DFT results

When Fe4Ag3Pt2 (Imm2, No. 44) is calculated with EAM (force field), the lowest optical phonon at the zone centre (negative if imaginary) is 68.21 cm⁻¹.
We ran r2SCAN+D3(BJ) on alpha-N (Pa-3) (at 2 GPa) (remark: doubtful: the pseudopotential, basis or grid may have caused an error) and found that its volume is 15.9 Å³ per atom.
When Sr2FeCuP2 (P-6m2, No. 187) is calculated with DFT-PBEsol (remark: not the ground state), the bulk modulus is 71 GPa.
We ran rev-vdW-DF2 on LuGaCl6 (C2, No. 5) and found that its mean electron mass is 0.91 electron masses.
We ran GLLB-SC on AlSiO3 (P-31m) (+0.5% biaxial strain in the (0001) plane) and found that its hole mass (harmonic mean over directions) is 0.934 m_e.
When BaSrCuAsO (P-1, No. 2) is calculated with DFT-PBEsol (remark: doubtful), the mean electronic relative permittivity is 9.371 and the long-wavelength refractive index (mean over directions) is 3.061.
We ran vdW-DF3-opt2 on Ba6SbP5 (P31m, No. 157) and found that its theoretical band gap is 0.48 eV.
When Hg3Zn2S5 (I-4m2) (+0.5% uniaxial strain along [001]) is calculated with DFT-PBEsol (remark: doubtful: the gap is so narrow that the bands may be inverted), the mean electron mass is 0.04 electron masses.